DFT results

HSE06 predicts that N substituting for O (site 2 of 7) in BaCdP2O7 (P-1) (1 in 28) has a computed widest gap near the Fermi level of 2.580 eV, a computed gap between filled and empty levels of 2.580 eV, a net spin moment of the cell of 1 μB and a largest spin moment on one atom of 0.568 μB.
r2SCAN+D3(BJ) predicts that Tl substituting for In (site 3 of 3) in In3Ga3Se5Te (P3m1) (1 in 9) has a computed widest gap near the Fermi level of 0.720 eV and a computed gap between filled and empty levels of 0.720 eV.